Simulation summary

mBJ run on RbAlSe2O8 (P-3m1, no. 164), pressure: 12 GPa finished: mean electron mass = 0.62 electron masses
DFT (PBEsol) run on Ga4P3F3 (Cm) finished: mean electron mass = 0.16 electron masses